Simulation summary

r²SCAN run on Ta-Mn-Fe compound Ta₅Mn₄Fe (space group P4/mmm, no. 123), (110) surface plane, 8.6 Å thick layer (remark: doubtful) finished: surface energy = 2.9 J/m²
GGA-PBEsol run on yttrium arsenide Y₅As₃ (space group P3̄1m, no. 162), Si atom occupying an As lattice site (Si(As)), substitution level 1/18 finished: density of states within about 0.4 eV of the Fermi level = 0.721 states/eV per atom
optB86b-vdW run on scandium gallium aluminum nitride ScGaAlN₃ (space group Cmc2₁, no. 36), neutral Ga-on-Sc antisite defect (Ga(Sc)), 24-atom cell, chemical potentials of the pure elements (remark: doubtful: it includes the strain energy of another functional's geometry) finished: formation energy = 2.6 eV
LDA run on scandium rhodium germanide Sc₆Rh₅Ge (space group Immm, no. 71) (remark: doubtful: it includes the strain energy of another functional's geometry) finished: formation energy = -1.0 eV per atom
HSE run on hafnium osmium arsenide HfOsAs (space group P6̄2m, no. 189), (101̄0) surface plane, 5.6 Å thick layer (remark: doubtful: it includes the strain energy of another functional's geometry) finished: surface energy = 2.2 J/m²
optB88-vdW run on vanadium molybdenum nitride V₃Mo₅N₈ (space group P2/m, no. 10) finished: density of states within about 0.4 eV of the Fermi level = 0.382 states/eV per atom
LDA run on Hf₂TiSiC₄ (space group P3m1, no. 156), Ta atom occupying a Ti lattice site (Ta(Ti)), substitution level 1/4 (remark: doubtful) finished: net spin moment of the cell = 0.004 μB, largest spin moment on one atom = 0.000 μB
rVV10 run on PtInF6 (space group C2/m), Sn substituting for In, 1 in 4 finished: lattice constant a = 5.456 Å, lattice constant b = 8.243 Å, lattice constant c = 5.348 Å, mean distance from the doped site to its 6 nearest neighbours = 2.263 Å, change in volume per atom = 0.579 %
PBEsol+DMFT run on strontium manganese copper arsenide Sr₂MnCu₃As₄ (space group P4̄m2, no. 115), Si atom occupying an As lattice site (Si(As)) (site 2 of 3), substitution level 1/16 (remark: not the ground state) finished: largest lasting moment of a d shell in the paramagnet = 3.718 μB, largest instantaneous moment of a d shell = 3.824 μB
r²SCAN run on Ni-Ag-Sn compound Ni₃AgSn₃ (space group Cm, no. 8), (010) surface plane, 10.2 Å thick layer finished: work function = 4.5 eV
r²SCAN run on BaV2O6 (space group P21/c), (010) surface, 10.6 Å film finished: ionization potential = 6.7 eV
r²SCAN run on Ca2Pt4Zn3Ga (space group P-4m2) finished: lattice constant a = 4.159 Å, lattice constant c = 10.65 Å
r²SCAN run on magnesium gold phosphide MgAuP (space group P3m1, no. 156), (112̄0) surface plane, 10.3 Å thick layer finished: ionization potential = 4.9 eV
LDA run on Ni5GeSi (space group P4/mmm), Ga substituting for Ge, 1 in 4 finished: density of states within about 0.4 eV of the Fermi level = 0.633 states/eV per atom
PET-MAD-S 1.6+D3(BJ) (machine-learned potential) run on strontium indium phosphide SrIn₂P₂ (space group R3̄m, no. 166), Cd atom occupying an In lattice site (Cd(In)), substitution level 1/14 finished: substitution energy = 0.3 eV
HSE run on Sr-Sc-In compound SrScIn (space group P4/nmm, no. 129), (100) surface plane, 9.8 Å thick layer finished: electron affinity = 3.0 eV
r²SCAN run on SrHfPt (space group P4/nmm) finished: formation energy = -0.8 eV per atom
r²SCAN run on aluminum silicide Al₅Si (space group P6̄2m, no. 189), (101̄0) surface plane, 16.9 Å thick layer finished: work function = 4.1 eV
GGA-PBEsol run on indium gallium arsenide InGa₂As₃ (space group Pmm2, no. 25), Si atom occupying a Ga lattice site (Si(Ga)) (site 2 of 3), substitution level 1/8 finished: computed gap between filled and empty levels = 0.000 eV
HSE run on manganese iron germanide MnFe₂Ge, (110) film, ~8 Å thick finished: computed band gap = 0.0 eV
HSE run on W-Pd compound WPd₄ (space group I4/m, no. 87), (001) surface plane, 3.8 Å thick layer finished: density of states within about 0.2 eV of the Fermi level = 0.694 states/eV per atom
r²SCAN run on zirconium zinc oxide Zr₃ZnO (space group Cmcm, no. 63) finished: formation energy = -1.3 eV per atom
r²SCAN run on YPd6Zn5 (space group Cmmm), (010) surface, 12.3 Å film finished: work function = 4.4 eV
r²SCAN run on Sn (space group P4₃2₁2, no. 96) finished: onset of strong absorption (10 per μm) = 0.899 eV, reflectance at 589 nm = 64.05 %, refractive index at 589 nm = 4.493, extinction coefficient at 589 nm = 4.451, refractive index at 193 nm = 0.596, extinction coefficient at 193 nm = 2.116 [expt.: Sn (I41/amd): refractive index 1.48 (at 589 nm, reflected light polarization)]